Calculated properties

Within r2SCAN+rVV10, the cubic cadmium selenide (110)/cubic aluminum arsenide (100) interface is found to have a work of interfacial separation of 0.963 J m⁻², a shortest distance across the interface of 2.44 angstrom and an interface dipole potential of -0.834 eV. the cubic beryllium sulfide (100)/tetragonal zinc phosphide (001) interface was studied in r2SCAN+rVV10, where its work of interfacial separation equals 1.02 J m⁻², its shortest distance across the interface equals 2.04 angstrom and its interface dipole potential equals 1.63 eV.